{"formula": "thermal ALD HfSi (substrate: HfSi(210) with b < c < a, termination: Si, pulse order: HfBr4, SiH3N(CH3)2)", "case": "doses: 10 Pa for 2 s then 100 Pa for 10 s, with 5 s purges", "xc": "a mean-field microkinetic model on RPBE//rev-vdW-DF2 (worse than guessing on published processes)", "remark": "this model missed its lab check; saturation is unsure, as dense layers rebuild the surface; no growth of HfSi; that may be false, as this functional puts deposition too far uphill", "net Hf loading per cycle at T = 400 °C [atoms/nm²]": 0.00, "net Si loading per cycle at T = 400 °C [atoms/nm²]": 0.00}